{"compound": "B6HfO18Sr7", "space_group": "R-3", "system": "Hf 4f XPS peak, reference: hafnium, in space group 194", "method": "r2SCAN", "VBM-referenced binding energy (BE) [eV]": 14.81, "shift in binding energy [eV]": 0.61, "core-level shift in the initial-state approximation [eV]": -1.70, "screening contribution to the core-level shift [eV]": 2.31}
{"compound": "BaK2MnO8V2", "space_group": "P-3m1", "system": "O 1s XPS peak, reference: IrO2, in space group 136", "method": "r2SCAN", "VBM-referenced binding energy (BE) [eV]": 529.32, "shift in binding energy [eV]": -0.68, "core-level shift in the initial-state approximation [eV]": -2.00, "screening contribution to the core-level shift [eV]": 1.32}
{"compound": "tetragonal PbTiO3", "space_group": "P4mm", "system": "Ti 2p3/2 core level", "method": "HSE06", "VBM-referenced binding energy (BE) [eV]": 455.91}
{"compound": "orthorhombic Ba2In2O5", "system": "In 3d5/2 XPS peak", "method": "HSE06", "VBM-referenced binding energy (BE) [eV]": 440.12}
{"compound": "CuPN2", "space_group": "I-42d", "system": "P 2p core level, reference: CoP, in space group 62", "method": "r2SCAN", "VBM-referenced binding energy (BE) [eV]": 132.95, "shift in binding energy [eV]": 3.45, "core-level shift in the initial-state approximation [eV]": 1.93, "screening contribution to the core-level shift [eV]": 1.52}
{"compound": "Ag2In2S3Se", "space_group": "C2", "system": "S 2p3/2 XPS peak", "method": "HSE06", "VBM-referenced binding energy (BE) [eV]": 160.73}
{"compound": "AlO3Sc perovskite", "system": "O 1s XPS peak", "method": "HSE06", "VBM-referenced binding energy (BE) [eV]": 526.73}
{"compound": "LaO6Y3", "space_group": "Ia-3", "system": "O 1s XPS peak, reference: IrO2, in space group 136", "method": "r2SCAN", "VBM-referenced binding energy (BE) [eV]": 527.47, "shift in binding energy [eV]": -2.53, "core-level shift in the initial-state approximation [eV]": -4.09, "screening contribution to the core-level shift [eV]": 1.57}
{"compound": "β-GaSe", "space_group": "P6_3/mmc", "system": "Se 3d XPS peak, reference: 2H-NbSe2, in space group 194", "method": "r2SCAN", "VBM-referenced binding energy (BE) [eV]": 54.26, "shift in binding energy [eV]": 1.16, "core-level shift in the initial-state approximation [eV]": 0.50, "screening contribution to the core-level shift [eV]": 0.67}
{"compound": "AgO8P2Ta", "space_group": "C2/m", "system": "O 1s XPS peak, reference: IrO2, in space group 136", "method": "r2SCAN", "VBM-referenced binding energy (BE) [eV]": 530.60, "shift in binding energy [eV]": 0.60, "core-level shift in the initial-state approximation [eV]": -1.91, "screening contribution to the core-level shift [eV]": 2.51}
{"compound": "Pb7SnTe8", "space_group": "Fm-3m", "system": "Sn 3d XPS peak, reference: white tin, in space group 141", "method": "r2SCAN", "VBM-referenced binding energy (BE) [eV]": 485.70, "shift in binding energy [eV]": 0.80, "core-level shift in the initial-state approximation [eV]": 0.23, "screening contribution to the core-level shift [eV]": 0.57}
{"compound": "BaCuScSe3", "space_group": "Cmcm", "system": "Cu 2p XPS peak, reference: copper, in space group 225", "method": "r2SCAN", "VBM-referenced binding energy (BE) [eV]": 932.45, "shift in binding energy [eV]": -0.25, "core-level shift in the initial-state approximation [eV]": -1.14, "screening contribution to the core-level shift [eV]": 0.89}
{"compound": "ordered GeTe0.25Se0.75", "space_group": "R3m", "system": "Ge 3d XPS peak, reference: germanium, in space group 227", "method": "r2SCAN", "VBM-referenced binding energy (BE) [eV]": 30.06, "shift in binding energy [eV]": 0.70, "core-level shift in the initial-state approximation [eV]": 0.63, "screening contribution to the core-level shift [eV]": 0.07}
{"compound": "BiSe2", "space_group": "C2/m", "system": "Se 3d5/2 XPS peak", "method": "HSE06", "VBM-referenced binding energy (BE) [eV]": 52.82}
{"compound": "O3W", "space_group": "P4/nmm", "system": "O 1s XPS peak, reference: IrO2, in space group 136", "method": "r2SCAN", "VBM-referenced binding energy (BE) [eV]": 528.48, "shift in binding energy [eV]": -1.52, "core-level shift in the initial-state approximation [eV]": -2.61, "screening contribution to the core-level shift [eV]": 1.09}
{"compound": "G-La2O7Si2", "space_group": "P2_1/c", "system": "Si 2p3/2 XPS peak", "method": "HSE06", "VBM-referenced binding energy (BE) [eV]": 97.97}